{"compound": "ScAgTe2", "space_group": "P-421m", "method": "r2SCAN", "calculated smallest direct gap [eV]": 0.627}
{"compound": "akimotoite (MgSiO₃)", "system": "+4.5% uniaxial strain along [0001], other dimensions held", "experimental value": "unstrained MgSiO3 (enstatite, Pbca): band gap 8.8 eV (300 K, normal-incidence specular reflectance)", "method": "HSE06", "calculated smallest direct gap [eV]": 7.646}
{"compound": "tetragonal BaAg₂SiSe₄", "space_group": "#121", "system": "+1% biaxial strain in the (001) plane", "method": "HISS", "calculated smallest direct gap [eV]": 2.256, "strain energy Es [meV atom⁻¹]": 1.272, "mean in-plane stress (negative in compression) [GPa]": 0.773}
{"compound": "Ca2AuAs", "space_group": "Fm-3m", "method": "RS-DDH", "calculated smallest direct gap [eV]": 0.294}
{"compound": "AlB2N3", "space_group": "Imm2", "method": "PBEsol", "calculated smallest direct gap [eV]": 3.116}
{"compound": "monoclinic Be₂ZnSe₃", "space_group": "#9", "system": "+3.6% biaxial strain in the (001) plane, other dimensions held", "method": "HSE06", "calculated smallest direct gap [eV]": 3.521}
{"compound": "CdZn5O6", "space_group": "P31m", "system": "on the lattice of MgZn5O6", "method": "LDA", "calculated smallest direct gap [eV]": 0.501}
{"compound": "triclinic ZnAgGaSe₂S", "space_group": "#1", "method": "LDA", "calculated smallest direct gap [eV]": 0.217}
{"compound": "MgCd2Se3", "space_group": "Cmc21", "method": "HISS", "calculated smallest direct gap [eV]": 2.675}
{"compound": "rhombohedral K₄CdBi₂", "space_group": "#166", "method": "M06-2X", "calculated smallest direct gap [eV]": 2.501}
{"compound": "hexagonal RbAcTe₂", "space_group": "#194", "system": "on the lattice of CsAcTe2", "method": "DD-PBE0", "calculated smallest direct gap [eV]": 3.451}
{"compound": "cubic KMgRhH₆", "space_group": "#216", "method": "TPSSh", "calculated smallest direct gap [eV]": 4.276}
{"compound": "SrThBr6", "space_group": "R-3", "system": "on the lattice of SrThCl6", "method": "r2SCAN0", "calculated smallest direct gap [eV]": 6.556}
{"compound": "rhombohedral MgCaO₂", "space_group": "#166", "system": "on the lattice of MgCdO2", "method": "PBEsol", "calculated smallest direct gap [eV]": 4.591}
{"compound": "monoclinic Na₂H₂ClF₃", "space_group": "#6", "system": "+4.5% biaxial strain in the (001) plane, other dimensions held", "method": "sX-LDA", "calculated smallest direct gap [eV]": 5.481}
{"compound": "CsNaAuBi", "space_group": "Ama2", "method": "HSE06", "calculated smallest direct gap [eV]": 0.851}
{"compound": "cubic Ba₂ZnSeO₆", "space_group": "#225", "system": "+2.4% biaxial strain in the (001) plane, other dimensions held", "method": "B1WC", "calculated smallest direct gap [eV]": 0.949, "strain energy Es [meV atom⁻¹]": 11.28, "mean in-plane stress (negative in compression) [GPa]": 5.943}
{"compound": "monoclinic CsRbTlInO₄", "space_group": "#10", "method": "r2SCAN", "calculated smallest direct gap [eV]": 1.847}
{"compound": "orthorhombic TiSi₂C₃", "space_group": "#25", "method": "HSE06", "calculated smallest direct gap [eV]": 2.337}
{"compound": "rhombohedral InGa₄PAs₄", "space_group": "#160", "system": "+1.5% biaxial strain in the (0001) plane", "method": "DD-RSH-CAM", "calculated smallest direct gap [eV]": 0.794}
{"compound": "trigonal TiGe₂O₆", "space_group": "#162", "system": "on the lattice of ZrGe2O6", "method": "r2SCANh", "calculated smallest direct gap [eV]": 3.345}
{"compound": "tetragonal Cs₂PbCl₂Br₂", "space_group": "#139", "method": "LDA", "calculated smallest direct gap [eV]": 2.357}
{"compound": "monoclinic Ga₂AlB₃N₂P₄", "space_group": "#8", "system": "+1.5% biaxial strain in the (001) plane", "method": "HSE06", "calculated smallest direct gap [eV]": 1.079, "strain energy Es [meV atom⁻¹]": 5.335, "mean in-plane stress (negative in compression) [GPa]": 4.267}
{"compound": "Ca6SnS8", "space_group": "Fm-3m", "method": "DD-RSH-CAM", "calculated smallest direct gap [eV]": 2.977}